First-principles data

Calculations on Mg2Pb3Se5 (I4/mmm, no. 139) (ε = +1.6% along [100], all other strain components zero) with DFT (PBE) yield an electron effective mass of 0.22 m_0. With revPBE, we obtain for ordered Sc0.5In0.5N (R-3m, no. 166) an electron effective mass of 0.21 m_0. With DFT (PBEsol), we obtain for Al3BN4 (P-43m, no. 215) an electron effective mass of 0.46 m_0. Calculations on ScGaO3 (R32, no. 155) with DFT (r2SCAN) yield an electron effective mass of 0.48 m_0. Calculations on SrAl2HfO6 (I-42m, no. 121) with DFT (PBEsol) yield an electron effective mass of 1.15 m_0. Calculations on ordered SrZr0.5Ti0.5O3 (I4/m, no. 87) (biaxially strained by +1.5% in the (110) plane) with DFT (PBE) (remark: doubtful: the result may have an error that comes from the set-up or the analysis) yield an electron effective mass of 0.79 m_0. Calculations on an ultrathin sheet of SnSSe with r2SCAN+D3(BJ) yield an electron effective mass of 0.34 m_0. With r2SCAN+D3(BJ), we obtain for ordered Ga0.5Al0.5P (P-4m2, no. 115) (biaxially strained by -2.4% in the (100) plane) an electron effective mass of 0.37 m_0. Calculations on Ba3ZrTi2O9 (Cmm2, no. 35) with DFT (PBE) yield an electron effective mass of 0.65 m_0. Calculations on ZrGeO4 (P4/nbm, no. 125) with DFT (PBE) yield an electron effective mass of 0.99 m_0. With DFT (LDA), we obtain for CuInCl4 (P2/m) (remark: doubtful: the gap is so narrow that the bands may be inverted) an electron effective mass of 0.53 m_0. Calculations on ordered Sr0.5Ca0.5ZrO3 (Cmmm, no. 65) (lattice parameters set to BaCaZr2O6 values) with DFT (PBE) yield an electron effective mass of 0.56 m_0. With DFT (PBEsol), we obtain for KLiTe (P4/nmm, no. 129) an electron effective mass of 0.24 m_0. Calculations on ordered Mg0.5Zn0.5S0.5Se0.5 (P3m1, no. 156) (biaxially strained by +1.5% in the (0001) plane) with DFT (PBEsol) yield an electron effective mass of 0.16 m_0. Calculations on ordered AlAs0.5P0.5 (F-43m, no. 216) with DFT (PBEsol) yield an electron effective mass of 0.31 m_0. With DFT (PBEsol), we obtain for In3GaP4 (P3m1) an electron effective mass of 0.07 m_0.